Simulation summary

compound & space group & system & method & remark & substitution energy [eV] \\
\hline
rhombohedral Ba2Mg17 & R-3m & Sr-on-Ba substitution, 1 of 4 replaced & PET-MAD-S 1.6 (machine-learned potential) & - & 0.17 \\
rhombohedral MgSnGe2O6 & R3 & Bi-on-Ge substitution (site 2 of 2), 1 of 8 replaced & DFT-HSE06 & doubtful: it includes the strain energy of another functional's geometry & 4.92 \\
hexagonal MnCoGe & - & Au-on-Co substitution, 1 of 12 replaced & DFT-r2SCAN & - & 0.90 \\
A15 V3Sn & Pm-3n & Ti substituting for V, 1 in 24 & DFT-PBEsol & - & -0.14 \\
tetragonal TiNb2Sb & P42/mmc & In-on-Sb substitution, 1 of 8 replaced & DFT-PBEsol & - & 1.29 \\
A15 Nb3Ir & - & Re-on-Nb substitution, 1 of 24 replaced & DFT-HSE06 & - & 0.62 \\
orthorhombic perovskite ScAlO3 & - & Lu-on-Sc substitution, 1 of 8 replaced & DFT-HSE06 & doubtful: it includes the strain energy of another functional's geometry & 0.13 \\
monoclinic KNaCuAs & P21/m & Ag-on-Cu substitution, 1 of 8 replaced & PET-OMat-S+D3(BJ) (machine-learned potential) & - & -0.06 \\